compound & symmetry & case & theory & result \\
\hline
Ga1 La2 Pt3 Si4 & P-4m2, no. 115 & neutral missing Si atom (v_Si) (site 2 of 3), 30-atom cell & r²SCAN & density of states within about 0.4 eV of the Fermi level 0.362 states/eV per atom \\
Cu3 Ge4 In1 Sr2 & P-4m2, no. 115 & - & HISS & density of states within about 0.4 eV of the Fermi level 0.247 states/eV per atom \\
N2 P1 Zr4 & Cmcm, no. 63 & C-on-N substitution (C_N), 1 in 8 & PBEsol & density of states within about 0.4 eV of the Fermi level 0.442 states/eV per atom \\
TiNb5Ta2C6 & Amm2 & - & HSE06 & density of states within about 0.4 eV of the Fermi level 0.346 states/eV per atom; energy of mixing from Ti3TaC3 and Nb3TaC3 in the Cmcm structure -6.273 meV/atom \\